DFT results

Formula & Space group & Functional & Remark & Formation energy [eV/atom] \\
\hline
monoclinic InBAl4N6 & Cm, no. 8 & GGA-PBE & doubtful: it includes the strain energy of another functional's geometry & -0.93 \\
hexagonal B2NAs & P-6m2, no. 187 & rev-vdW-DF2 & - & 0.68 \\
monoclinic WGeSiO6 & P2, no. 3 & GGA-PBE & - & -1.88 \\
rhombohedral Hg5S3Se2 & R3m, no. 160 & AM05 & doubtful: it includes the strain energy of another functional's geometry & -0.16 \\
rhombohedral Rb2Cs2PCl & R-3m, no. 166 & LDA & - & -0.84 \\
tetragonal Sr2BiTaO6 & I4/m, no. 87 & GGA-PBE & - & -2.49 \\
orthorhombic In2Ga3TlSb6 & Pmm2, no. 25 & GGA-PBEsol & - & -0.04 \\
orthorhombic Mo3ReS8 & Pmm2, no. 25 & TPSS & doubtful: it includes the strain energy of another functional's geometry & -0.71 \\